DFT results

GeSe2 glass, reaction Ge-Se + H2S → Ge-SH + H-Se of one molecule with one Ge-Se bond, via the lowest-energy TS located among the bonds studied | PBE0-D3(BJ) on r²SCAN+rVV10 geometries (remark: barely checked against measurements; a learned potential made the glass; probably about 0.2 eV too low, to judge by coupled cluster on molecules; the attacked bond doesn't fully break) | activation barrier (from the molecule's lowest state beside the bond) 0.64 eV
Si dangling bond (backed by three N) near the SiO2/Si3N4 interface, 2.0 Å into the amorphous Si3N4 from interface 1, total charge +1, reaction: Si-H → bare Si + H on a nearby anion | HISS (remark: one path at one site in one model; may include a change elsewhere in the stack; not checked against measurements) | reverse barrier 0.96 eV